DFT results

Within DFT (LDA), HfZr2Ti2N5 [R-3m] (-2.4% biaxial strain in the (0001) plane) is found to have an electronic density of states near the Fermi level (within about 0.2 eV) of 0.371 states/eV per atom.

Within DFT-PBE, RhPt [R-3m] is found to have an electronic density of states near the Fermi level (within about 0.2 eV) of 1.798 states/eV per atom and an average Fermi velocity of 4.097 10⁵ m/s.

Within revTPSS, TaWS2Se2 [P3m1] (+1.5% axial strain in the [11-20] direction) is found to have an electronic density of states near the Fermi level (within about 0.2 eV) of 0.424 states/eV per atom.

Within DFT-r2SCAN, TaWSe8 [P422] is found to have an electronic density of states near the Fermi level (within about 0.2 eV) of 0.274 states/eV per atom.

A nanosheet of Zr3VS8 was studied in DFT-PBEsol, where its electronic density of states near the Fermi level (within about 0.2 eV) equals 0.358 states/eV per atom, its spin polarisation near the Fermi level equals 94.81 % and its maximum local spin moment equals 0.941 μB.

Within DFT (LDA), NbO2 (niobium dioxide) [I41/amd] is found to have an electronic density of states near the Fermi level (within about 0.2 eV) of 0.242 states/eV per atom.

Sr2NbTiO6 [P4/mmm] was studied in DFT-PBE, where its electronic density of states near the Fermi level (within about 0.2 eV) equals 0.204 states/eV per atom.

Within DFT-r2SCAN, a nanosheet of FeTaSe4 (uniaxial strain ε_xx = +1.2%, x ∥ shortest lattice vector) is found to have an electronic density of states near the Fermi level (within about 0.2 eV) of 0.244 states/eV per atom, an energy relative to the unstrained structure of 1.407 meV/atom and a 2D uniaxial stress σ (positive in tension) of 1.133 N/m.

Within DFT-PBE, ordered MnS0.5Te0.5 [P21/m] (remark: doubtful) is found to have an electronic density of states near the Fermi level (within about 0.2 eV) of 0.092 states/eV per atom.

Within DFT-PBEsol, AuZn2 [I4/mmm] (uniaxial ε_[110] = +2.25%, ε_⊥ = 0) is found to have an electronic density of states near the Fermi level (within about 0.2 eV) of 0.269 states/eV per atom, an average Fermi velocity of 11.89 10⁵ m/s and a stress along the uniaxial loading direction (positive for tension) of 3.214 GPa.

NbMoN2 [P3m1] (+2.25% [1-100]/[0001] shear strain) was studied in DFT-PBEsol, where its electronic density of states near the Fermi level (within about 0.2 eV) equals 0.330 states/eV per atom.

A nanosheet of ZrTe2 (zirconium ditelluride) was studied in rSCAN, where its electronic density of states near the Fermi level (within about 0.2 eV) equals 0.294 states/eV per atom.

ordered Cd0.5Zn0.5Te [R-3m] was studied in DFT-PBE, where its electronic density of states near the Fermi level (within about 0.2 eV) equals 0.452 states/eV per atom and its average Fermi velocity equals 5.780 10⁵ m/s.

CoNbSe4 [P-6m2] ((0001) biaxial strain, ε_∥ = -1.5%, ε_⊥ = 0) was studied in rev-vdW-DF2, where its electronic density of states near the Fermi level (within about 0.2 eV) equals 0.719 states/eV per atom, its energy relative to the unstrained structure equals 5.751 meV/atom and its average in-plane normal stress (+ tensile, − compressive) equals -3.132 GPa.

Pb2TiReO6 [Fm-3m] (keeping the Ca2TiReO6 lattice) was studied in DFT-PBE (remark: doubtful), where its electronic density of states near the Fermi level (within about 0.2 eV) equals 0.420 states/eV per atom.

Within PBE+D3(BJ), SiC (silicon carbide) [P-6m2] is found to have an electronic density of states near the Fermi level (within about 0.2 eV) of 0.286 states/eV per atom, an average Fermi velocity of 10.79 10⁵ m/s and a relative energy vs. the wurtzite polymorph of 1258 meV/atom.

SnMoTe4 [P-6m2] was studied in RPBE, where its electronic density of states near the Fermi level (within about 0.2 eV) equals 0.386 states/eV per atom.

A nanosheet of Au2Te2Se (keeping the Bi2Te2Se lattice) was studied in DFT (LDA) (remark: doubtful), where its electronic density of states near the Fermi level (within about 0.2 eV) equals 0.584 states/eV per atom.

Within DFT-PBEsol, Ag2Cu3InSn2 [Pm] (+1% uniaxial strain along [010]) is found to have an electronic density of states near the Fermi level (within about 0.2 eV) of 0.311 states/eV per atom.

Within DFT (LDA), Cu3Au-type PtNi3 is found to have an electronic density of states near the Fermi level (within about 0.2 eV) of 1.725 states/eV per atom, an average Fermi velocity of 2.464 10⁵ m/s, a spin polarisation near the Fermi level of -55.07 % and a maximum local spin moment of 0.627 μB.

CsScBr2Cl [P4/mmm] was studied in DFT-PBEsol, where its electronic density of states near the Fermi level (within about 0.2 eV) equals 0.521 states/eV per atom.

ordered Ta0.25Nb0.75N [P-6m2] was studied in DFT-PBE, where its electronic density of states near the Fermi level (within about 0.2 eV) equals 0.094 states/eV per atom.

inverse Heusler Mn2CoSi was studied in DFT-r2SCAN, where its electronic density of states near the Fermi level (within about 0.2 eV) equals 0.755 states/eV per atom, its average Fermi velocity equals 3.234 10⁵ m/s, its spin polarisation near the Fermi level equals -50.16 % and its maximum local spin moment equals 3.551 μB.

Within TPSS, MnFePtNi [Pmmm] (remark: not the ground state) is found to have an electronic density of states near the Fermi level (within about 0.2 eV) of 1.018 states/eV per atom, an average Fermi velocity of 3.174 10⁵ m/s, a spin polarisation near the Fermi level of 23.76 % and a maximum local spin moment of 2.837 μB.